Simulation summary

Compound  System  Functional  Largest chlorine–vanadium–chlorine bond angle [degrees]
gaseous V(vinyl)Cl3  name: trichloro(vinyl)vanadium  ωB97X-D3(BJ)  118